{"formula": "Au5Ag2Al", "sg": "Pbam", "xc": "DFT (PBEsol)", "lowest Γ-point phonon frequency excluding acoustic modes (imaginary reported as negative) [cm⁻¹]": 24.80}
{"formula": "MoNb2W8", "sg": "C2/m, #12", "xc": "PET-MAD-S 1.6 (machine-learned potential)", "lowest Γ-point phonon frequency excluding acoustic modes (imaginary reported as negative) [cm⁻¹]": 99.46}
{"formula": "Al2SSe2", "sg": "Imm2, #44", "xc": "DFT (PBEsol)", "lowest Γ-point phonon frequency excluding acoustic modes (imaginary reported as negative) [cm⁻¹]": 84.10}
{"formula": "PdV", "sg": "P4/nmm, #129", "xc": "MEAM (force field)", "remark": "doubtful: it relaxed to a cell whose proportions differ from the given one's by over 8%", "lowest Γ-point phonon frequency excluding acoustic modes (imaginary reported as negative) [cm⁻¹]": 160.5}
{"formula": "Al2OY4", "sg": "I4/mmm, #139", "xc": "DFT (PBEsol)", "lowest Γ-point phonon frequency excluding acoustic modes (imaginary reported as negative) [cm⁻¹]": 88.73}
{"formula": "AgCaLaMg", "sg": "P4mm, #99", "xc": "PET-MAD-S 1.6 (machine-learned potential)", "lowest Γ-point phonon frequency excluding acoustic modes (imaginary reported as negative) [cm⁻¹]": 81.52}
{"formula": "AuHfPd2", "sg": "P4/mmm, #123", "xc": "DFT (PBEsol)", "lowest Γ-point phonon frequency excluding acoustic modes (imaginary reported as negative) [cm⁻¹]": 93.24}
{"formula": "CuGaSn", "sg": "R-3m", "xc": "DFT (PBEsol)", "lowest Γ-point phonon frequency excluding acoustic modes (imaginary reported as negative) [cm⁻¹]": 52.13}
{"formula": "Cd2HgS2Te", "sg": "I-4m2, #119", "xc": "DFT (PBEsol)", "lowest Γ-point phonon frequency excluding acoustic modes (imaginary reported as negative) [cm⁻¹]": 34.75}
{"formula": "Cl6PdTl2", "sg": "Fm-3m, #225", "xc": "DFT (PBEsol)", "lowest Γ-point phonon frequency excluding acoustic modes (imaginary reported as negative) [cm⁻¹]": 27.90}
{"formula": "ordered PbS0.25Se0.75", "sg": "P21/m, #11", "xc": "DFT (PBEsol)", "lowest Γ-point phonon frequency excluding acoustic modes (imaginary reported as negative) [cm⁻¹]": 27.52}
{"formula": "F6LiRbSn", "sg": "P312, #149", "xc": "DFT (PBEsol)", "lowest Γ-point phonon frequency excluding acoustic modes (imaginary reported as negative) [cm⁻¹]": 63.39}
{"formula": "Ge4Hf2Ti3", "sg": "P21/c, #14", "xc": "DFT (PBEsol)", "lowest Γ-point phonon frequency excluding acoustic modes (imaginary reported as negative) [cm⁻¹]": 91.75}
{"formula": "MnNb2Pd", "sg": "P4/mmm, #123", "xc": "PET-OMat-S (machine-learned potential)", "lowest Γ-point phonon frequency excluding acoustic modes (imaginary reported as negative) [cm⁻¹]": 89.56}
{"formula": "Bi2CaSc", "sg": "R-3m, #166", "xc": "SevenNet-l3i5 (machine-learned potential)", "lowest Γ-point phonon frequency excluding acoustic modes (imaginary reported as negative) [cm⁻¹]": 60.66}
{"formula": "V2IrTe6", "sg": "C2/m", "xc": "MACE-MPA-0 (machine-learned potential)", "lowest Γ-point phonon frequency excluding acoustic modes (imaginary reported as negative) [cm⁻¹]": 45.20}
{"formula": "YAlN2", "sg": "Pna21", "xc": "PET-OMat-S (machine-learned potential)", "lowest Γ-point phonon frequency excluding acoustic modes (imaginary reported as negative) [cm⁻¹]": 104.3}
{"formula": "Ni5PdPt4", "sg": "P4/mmm, #123", "xc": "EAM (force field)", "lowest Γ-point phonon frequency excluding acoustic modes (imaginary reported as negative) [cm⁻¹]": 40.65}
{"formula": "Hf2Ta2C3", "sg": "C2/m", "xc": "PET-OMAD-S (machine-learned potential)", "lowest Γ-point phonon frequency excluding acoustic modes (imaginary reported as negative) [cm⁻¹]": 143.1}
{"formula": "GaTi3Zn2", "sg": "P4/mmm, #123", "xc": "SevenNet-l3i5 (machine-learned potential)", "lowest Γ-point phonon frequency excluding acoustic modes (imaginary reported as negative) [cm⁻¹]": 90.30}
{"formula": "ordered HfAs0.5P0.5", "sg": "R3m, #160", "xc": "DFT (PBEsol)", "lowest Γ-point phonon frequency excluding acoustic modes (imaginary reported as negative) [cm⁻¹]": 125.0}
{"formula": "FI2KSn", "sg": "P21/m, #11", "xc": "SevenNet-0+D3(BJ) (machine-learned potential)", "remark": "doubtful: it relaxed to a cell whose proportions differ from the given one's by over 8%", "lowest Γ-point phonon frequency excluding acoustic modes (imaginary reported as negative) [cm⁻¹]": 27.70}
{"formula": "Cu3NiSc4", "sg": "P4/mmm, #123", "xc": "DFT (PBEsol)", "lowest Γ-point phonon frequency excluding acoustic modes (imaginary reported as negative) [cm⁻¹]": 75.39}
{"formula": "MnMoV2", "sg": "F-43m, #216", "xc": "SevenNet-0 (machine-learned potential)", "lowest Γ-point phonon frequency excluding acoustic modes (imaginary reported as negative) [cm⁻¹]": 149.5}
{"formula": "Ti6CuTe2", "sg": "P-62m", "xc": "DFT (PBEsol)", "lowest Γ-point phonon frequency excluding acoustic modes (imaginary reported as negative) [cm⁻¹]": 99.96}
{"formula": "AuAgCuIn3", "sg": "C2/m", "xc": "MACE-MPA-0 (machine-learned potential)", "lowest Γ-point phonon frequency excluding acoustic modes (imaginary reported as negative) [cm⁻¹]": 16.38}
{"formula": "La2AgP2O", "sg": "C2/m", "xc": "DFT (PBEsol)", "lowest Γ-point phonon frequency excluding acoustic modes (imaginary reported as negative) [cm⁻¹]": 51.62}
{"formula": "FeS6Ta2", "sg": "C2/m, #12", "xc": "rVV10", "lowest Γ-point phonon frequency excluding acoustic modes (imaginary reported as negative) [cm⁻¹]": -47.89}
{"formula": "AlRu4Ta2Ti", "sg": "R-3m, #166", "xc": "DFT (PBEsol)", "lowest Γ-point phonon frequency excluding acoustic modes (imaginary reported as negative) [cm⁻¹]": 109.4}
{"formula": "ordered CuIn0.5Al0.5Te2", "sg": "I-42m, #121", "xc": "DFT (PBEsol)", "lowest Γ-point phonon frequency excluding acoustic modes (imaginary reported as negative) [cm⁻¹]": 48.38}
{"formula": "Ni8P2Sc", "sg": "C2/m, #12", "xc": "MACE-MPA-0 (machine-learned potential)", "lowest Γ-point phonon frequency excluding acoustic modes (imaginary reported as negative) [cm⁻¹]": 108.2}
{"formula": "Sc3NiAl3Si2", "sg": "P-62m", "xc": "PET-OMat-S (machine-learned potential)", "lowest Γ-point phonon frequency excluding acoustic modes (imaginary reported as negative) [cm⁻¹]": 159.2}